a-InGaZnO4 at a low density of 5.24 g/cm³, O atom (bonded to 2 In and 1 Ga; 2.80 Å from the defect) at interstitial H (charge -1; as H on metal; nearest metals In at 1.9 Å, In at 2.1 Å, Ga at 3.1 Å, Zn at 3.3 Å and Zn at 3.5 Å) by r2SCAN (remark: such values missed their lab check; a learned potential made the glass; usually not the lowest form at this charge) => C_Q (e²qQ/h) of ¹⁷O 5.28 MHz, electric field gradient asymmetry parameter 0.64